Calculated properties

Ti8Co3Ag (P4/mmm) by r2SCAN => shear modulus 71.5 GPa, elastic modulus (E) 182 GPa, Poisson's ratio 0.27, crystallographic density Dx 6.12 g/cm^3, incompressibility K 133 GPa, universal anisotropy 0.34